Compound	Case	Method	Remark	Shortest bond from adsorbate N to surface Ru [Å]	N-H bond length within the adsorbate [Å]	N-N bond length within the adsorbate [Å]
adsorbed NH2NH on Ru(10-15) bearing 2.2 preadsorbed trimethylenemethane (tmm) units per nm²	1.35 nm² cell, tmm: trimethylenemethane	rev-vdW-DF2	the layer rearranges into a lower form than its reference; the search may have missed a lower arrangement of the layer	2.13	1.03	1.45